Computed values

cubic Hf3ZrO [Pm-3m] by DFT (PBEsol) → V/N 17.8 Å³ per atom
tetragonal Nb6WPt [I4/mmm] by r2SCAN+D3(BJ)+SOC → V/N 17.1 Å³ per atom